DFT results

formula & space group & system & functional & DOS near EF (about ±0.2 eV) [states/eV per atom] \\
\hline
HfZr2MoC4 & C2/m, monoclinic & (010) face, 8.1 Å film & PBEsol & 0.365 \\